{"formula": "Ge2InSbTe5", "sg": "P3m1", "xc": "rev-vdW-DF2", "heat of formation [eV atom⁻¹]": -0.13}
{"formula": "Ga1 N8 Sc7", "sg": "No. 187", "xc": "PBE", "remark": "doubtful: it includes the strain energy of another functional's geometry", "heat of formation [eV atom⁻¹]": -1.61}
{"formula": "Fe1 Ni2 Pt3", "sg": "No. 10", "xc": "PBEsol", "heat of formation [eV atom⁻¹]": -0.14}
{"formula": "BaCaV2O6", "sg": "P4/mmm", "xc": "PBE", "heat of formation [eV atom⁻¹]": -2.69}
{"formula": "Mo4 Ta1", "sg": "No. 69", "xc": "PET-OMat-S (machine-learned potential)", "heat of formation [eV atom⁻¹]": -0.05}
{"formula": "Ge3 Sn1", "sg": "No. 186", "xc": "r2SCAN", "remark": "doubtful: it includes the strain energy of another functional's geometry", "heat of formation [eV atom⁻¹]": 0.06}
{"formula": "Si1 Ta2 Zn1", "sg": "No. 47", "xc": "PBE", "heat of formation [eV atom⁻¹]": -0.07}
{"formula": "ZrGeO4", "sg": "P21212", "xc": "SevenNet-0 (machine-learned potential)", "heat of formation [eV atom⁻¹]": -2.42}
{"formula": "In1 Mn2 O6 Sc1", "sg": "No. 164", "xc": "PBEsol", "heat of formation [eV atom⁻¹]": -2.17}
{"formula": "Fe5 W3", "sg": "No. 229", "xc": "AM05", "remark": "doubtful: it includes the strain energy of another functional's geometry", "heat of formation [eV atom⁻¹]": 0.18}
{"formula": "Ba1 Ca1 Hf1 O6 Zr1", "sg": "No. 82", "xc": "r2SCAN", "heat of formation [eV atom⁻¹]": -3.65}
{"formula": "S3 Sb4 Te3", "sg": "No. 71", "xc": "PBE", "heat of formation [eV atom⁻¹]": 0.11}
{"formula": "Ag2 La1", "sg": "No. 191", "xc": "r2SCAN", "heat of formation [eV atom⁻¹]": -0.30}
{"formula": "GeSb2SeTe3", "sg": "Imm2", "xc": "PBEsol", "heat of formation [eV atom⁻¹]": -0.05}
{"formula": "As1 Nb2 P1", "sg": "No. 8", "xc": "LAK", "remark": "doubtful: it includes the strain energy of another functional's geometry", "heat of formation [eV atom⁻¹]": -0.81}
{"formula": "Li2 Ni1 S4 V1", "sg": "No. 12", "xc": "PBEsol", "heat of formation [eV atom⁻¹]": -0.92}